{"formula": "(310) CaPbAl4O8 surface", "sg": "Imm2, no. 44", "xc": "r²SCAN", "surface formation energy [J m-2]": 1.63}
{"formula": "(122) CdInSbTe surface", "sg": "Pmn21, no. 31", "xc": "r2SCAN+rVV10", "surface formation energy [J m-2]": 0.46}